Q: What does r²SCAN give for a Zn atom (bonded to 4 O at 1.96 to 1.99 Å) in amorphous Ga-Zn-O with Ga:Zn = 1:1 (quenched sample no. 4, free of defects) (remark: such values missed their lab check; a learned potential made the glass)?
A: The ⁶⁷Zn quadrupole coupling constant (C_Q) is -7.8 MHz and the electric field gradient asymmetry parameter is 0.87.

Task: estimate the HSE06 on r²SCAN geometries result for a Zn atom (bonded to 4 O at 1.90 to 2.16 Å) in amorphous In-Zn-O with In:Zn = 1:2 (quenched sample no. 6, free of defects) (remark: such values missed their lab check; a learned potential made the glass).
Answer: ⁶⁷Zn quadrupole coupling constant (C_Q) -31.4 MHz